r2SCAN gives MgZnO2 (Pmc21) with Zr on 3.12% of the Mg sites (6.6×10²⁰ cm⁻³) (ordered alloy, periodic array of neutral dopants, at the undoped r2SCAN lattice, no spin-orbit coupling) (remark: not checked against measurements) a mean energy of the second-lowest Zr d level in the conduction band (above the valence band edge) of 5.53 eV, a bottom of the second-lowest Zr d level in the conduction band (above the valence band edge) of 5.32 eV, a top of the second-lowest Zr d level in the conduction band (above the valence band edge) of 6.19 eV, a filling of the second-lowest Zr d level in the conduction band of 0.0 % and a share on Zr of the second-lowest Zr d level in the conduction band of 36 %.